SevenNet-0 (machine-learned potential) predicts that La₂CdS₄ in No. 227 has a B0 of 48 GPa.
DFT (PBEsol) predicts that MgSc₂SiSe₆ in No. 148 has a B0 of 49 GPa.
DFT (r2SCAN) predicts that V₆WSi in No. 200 has a B0 of 209 GPa.
PET-OMat-S (machine-learned potential) gives YPd₅Ge₂ in No. 71 a B0 of 131 GPa.
hybrid DFT (HSE06) predicts that Ni₄CoAl₅ in No. 123 has a B0 of 177 GPa.
hybrid DFT (HSE06) predicts that MgPd4Zn3 in P4/mmm has a B0 of 132 GPa.
hybrid DFT (HSE06) predicts that La₄Au₃Pb in No. 25 has a B0 of 61 GPa.
SevenNet-0 (machine-learned potential) predicts that SrFe₂Se₄ in No. 87 has a B0 of 16 GPa.